First-principles data

Task: estimate the hybrid DFT (HSE06) result for vanadium incorporated on the silicon sublattice in beta-Si3N4 (charge 0, spin 1/2, about Cs symmetry, nucleus: Si with 4 N at 1.71 to 1.74 Å, 2.96 Å from the atom with the most spin, mean of 2 alike) (remark: the isotropic part lacks core polarization).
Answer: isotropic hyperfine constant a(²⁹Si) -20.4 MHz and axial spin-dipolar term b of the ²⁹Si A-tensor (A∥ = a_iso + 2b) -1.65 MHz

Q: What does hybrid DFT (HSE06) give for mercury incorporated on the aluminum sublattice in α-Al2O3 in No. 167 (charge 0, spin 1/2, about C1 symmetry, nucleus: O with 4 Al at 1.84 to 2.00 Å, 6.01 Å from the atom with the most spin)?
A: The l = 1 component of the spin population in the atom's PAW sphere is 0.018 electrons.